Computed values

We ran DD-RSH-CAM on Mo at the B position (MoB) in cubic BN and found that its distance from the Mo atom to its nearest neighbour, N (charge -1) is 1.88 Å and its displacement of the Mo atom from the lattice site (charge -1) is 0.12 Å.
We ran HSE06 on the Mo interstitial (Mo_i) in wurtzite AlN [P6_3mc] (remark: the guest may have taken a host atom's site) and found that its distance from the Mo atom to its nearest neighbour, N (charge +4) is 1.90 Å.
We ran DD-RSH-CAM on interstitial Mo in InAl7N8 [Cm] (an ordered alloy) and found that its distance from the Mo atom to its nearest neighbour, N (charge +5) is 1.76 Å, its distance from the Mo atom to its nearest neighbour, N (charge +4) is 1.76 Å, its distance from the Mo atom to its nearest neighbour, N (charge +3) is 2.08 Å, its distance from the Mo atom to its nearest neighbour, N (charge +2) is 2.10 Å, its distance from the Mo atom to its nearest neighbour, N (charge +1) is 2.23 Å and its distance from the Mo atom to its nearest neighbour, N (charge 0) is 2.25 Å.
When Mo on Al's site in YAl3N4 [Cm] (an ordered alloy, on the 2a site with 4 N neighbours at a mean 1.95 Å) is calculated with DD-RSH-CAM (remark: this charge state isn't settled), the distance from the Mo atom to its nearest neighbour, N (charge 0) is 1.92 Å, the displacement of the Mo atom from the lattice site (charge 0) is 0.20 Å, the distance from the Mo atom to its nearest neighbour, N (charge -1) is 2.00 Å and the displacement of the Mo atom from the lattice site (charge -1) is 0.26 Å.